Calculated properties

When Ca3Ag2F8 (calcium silver fluoride) (P2/m, monoclinic) is calculated with r2SCAN, the static dielectric constant is 5.7.